DFT results

BaCaBiH (P4/nmm); r2SCAN+rVV10; electric field gradient Vzz at H -0.126 ×10²¹ V/m²; EFG asymmetry (H) 0.00; modulus of the hydrogen nuclear quadrupole coupling e²Qq/h 0.0087 MHz; maximum hydrogen nuclear quadrupole resonance (NQR) frequency 0.0065 MHz